Calculated properties

* a free-standing (010) film of 5 cation layers cut from antipolar orthorhombic (Pbca) ZrO2, indexed on a 10.1 × 5.3 × 5.1 Å cell, bare: r2SCAN+rVV10 (remark: not checked against measurements) average bond length d_avg in cation layer 1 from the surface (mean of both sides of the slab) 2.061 Å, average bond length d_avg in cation layer 2 from the surface (mean of both sides of the slab) 2.141 Å, average bond length d_avg in cation layer 3 from the surface (mean of both sides of the slab) 2.149 Å
* slab model of the orthorhombic Pca21 HfO2 (011) surface (free-standing, 12 cation layers), P ∥ c, F⁻(ads) on the P+ face and substitutional F_O on the P− face, 1 of each per 37 Å² cell: r2SCAN+rVV10 (remark: not checked against measurements) mean cation–anion bond length in cation layer 1 (numbered from the positively polarized face) 2.066 Å, mean cation–anion bond length in cation layer 2 (numbered from the positively polarized face) 2.126 Å, mean cation–anion bond length in cation layer 3 (numbered from the positively polarized face) 2.134 Å, mean cation–anion bond length in cation layer 4 (numbered from the positively polarized face) 2.132 Å, mean cation–anion bond length in cation layer 5 (numbered from the positively polarized face) 2.132 Å, mean cation–anion bond length in cation layer 6 (numbered from the positively polarized face) 2.131 Å
* slab model of the orthorhombic Pca21 Hf0.5Zr0.5O2 (101) surface (free-standing, 8 cation layers), polar axis c, Hf and Zr in alternate planes, with 1 × (O²⁻ added on the positive face and O²⁻ taken off on the negative face) per 37 Å² cell: r2SCAN+rVV10 (remark: not checked against measurements; it may have no barrier to the lower form; only metastable) mean cation–anion bond length in cation layer 1 (numbered from the positively polarized face) 2.082 Å, mean cation–anion bond length in cation layer 2 (numbered from the positively polarized face) 2.133 Å, mean cation–anion bond length in cation layer 3 (numbered from the positively polarized face) 2.157 Å, mean cation–anion bond length in cation layer 4 (numbered from the positively polarized face) 2.160 Å, mean cation–anion bond length in cation layer 5 (numbered from the positively polarized face) 2.136 Å, mean cation–anion bond length in cation layer 6 (numbered from the positively polarized face) 2.132 Å